Calculated properties

Mobile electrons in tetragonal PdO was studied in HSE06 + SOC, where its thermoelectric power at 600 K and a carrier density of 1e+18 cm⁻³ equals -629 uV/K, its thermoelectric power at 600 K and a carrier density of 1e+19 cm⁻³ equals -433 uV/K, its thermoelectric power at 600 K and a carrier density of 1e+20 cm⁻³ equals -240 uV/K and its thermoelectric power at 600 K and a carrier density of 1e+21 cm⁻³ equals -80 uV/K. Holes in Zr₂FePdBi₂ (I4̄2d, #122) was studied in HSE06 + SOC, where its thermoelectric power at 600 K and a carrier density of 1e+18 cm⁻³ equals 757 uV/K, its thermoelectric power at 600 K and a carrier density of 1e+19 cm⁻³ equals 560 uV/K, its thermoelectric power at 600 K and a carrier density of 1e+20 cm⁻³ equals 363 uV/K and its thermoelectric power at 600 K and a carrier density of 1e+21 cm⁻³ equals 181 uV/K. Mobile electrons in Rb₃CuO₂ (P2₁/c, #14) was studied in HSE06 + SOC, where its thermoelectric power at 600 K and a carrier density of 1e+21 cm⁻³ equals -40 uV/K. Electrons in BaCaAlF7 (P2/c) was studied in HSE06 + SOC, where its thermoelectric power at 600 K and a carrier density of 1e+18 cm⁻³ equals -500 uV/K, its thermoelectric power at 600 K and a carrier density of 1e+19 cm⁻³ equals -304 uV/K and its thermoelectric power at 600 K and a carrier density of 1e+20 cm⁻³ equals -127 uV/K. Within HSE06 + SOC, holes in BaLa2Ti3O10 (Cmcm) is found to have a thermoelectric power at 600 K and a carrier density of 1e+18 cm⁻³ of 783 uV/K, a thermoelectric power at 600 K and a carrier density of 1e+19 cm⁻³ of 585 uV/K, a thermoelectric power at 600 K and a carrier density of 1e+20 cm⁻³ of 387 uV/K and a thermoelectric power at 600 K and a carrier density of 1e+21 cm⁻³ of 197 uV/K. Within HSE06 + SOC, holes in FeRuTe4 (P2/m) is found to have a thermoelectric power at 600 K and a carrier density of 1e+18 cm⁻³ of 510 uV/K, a thermoelectric power at 600 K and a carrier density of 1e+19 cm⁻³ of 314 uV/K, a thermoelectric power at 600 K and a carrier density of 1e+20 cm⁻³ of 139 uV/K and a thermoelectric power at 600 K and a carrier density of 1e+21 cm⁻³ of 42 uV/K. Holes in LaAuSb₂ (P4/nmm, #129) was studied in r2SCAN + SOC (remark: The undoped crystal's own electrons and holes change the coefficient by 10 μV/K or more up to 10²¹ per cm³ at 300 K, up to 10²¹ at 600 K and up to 10²¹ at 900 K, and the second set's often at heavier doping and lower temperature too. Those values, of which some even have their sign reversed, hang on the overlap, and on giving electrons and holes the same relaxation time. r2SCAN can close a real gap. HSE06 gives these bands no gap), where its thermoelectric power at 600 K and a carrier density of 1e+18 cm⁻³ equals -20 uV/K and its thermoelectric power at 600 K and a carrier density of 1e+20 cm⁻³ equals -22 uV/K. Within HSE06 + SOC, holes in Sr₂Al₆O₁₁ (Pnnm, #58) (remark: The holes are so heavy that they may hop rather than move in bands, which the calculation assumes) is found to have a thermoelectric power at 600 K and a carrier density of 1e+18 cm⁻³ of 711 uV/K, a thermoelectric power at 600 K and a carrier density of 1e+19 cm⁻³ of 513 uV/K, a thermoelectric power at 600 K and a carrier density of 1e+20 cm⁻³ of 312 uV/K and a thermoelectric power at 600 K and a carrier density of 1e+21 cm⁻³ of 96 uV/K. Within HSE06 + SOC, electrons in MgS (R3m) is found to have a thermoelectric power at 600 K and a carrier density of 1e+18 cm⁻³ of -414 uV/K and a thermoelectric power at 600 K and a carrier density of 1e+20 cm⁻³ of -74 uV/K. Holes in Ba₃Ga₂Sb₄ (C2/m, #12) was studied in HSE06 + SOC, where its thermoelectric power at 600 K and a carrier density of 1e+18 cm⁻³ equals -3 uV/K and its thermoelectric power at 600 K and a carrier density of 1e+20 cm⁻³ equals 6 uV/K. Holes in InGa₅As₄ (R3m, #160) was studied in HSE06 + SOC, where its thermoelectric power at 600 K and a carrier density of 1e+18 cm⁻³ equals 0 uV/K and its thermoelectric power at 600 K and a carrier density of 1e+19 cm⁻³ equals 0 uV/K. Within HSE06 + SOC, electrons in Bi4Te3S3 (R3m) is found to have a thermoelectric power at 600 K and a carrier density of 1e+18 cm⁻³ of -5 uV/K and a thermoelectric power at 600 K and a carrier density of 1e+19 cm⁻³ of -51 uV/K.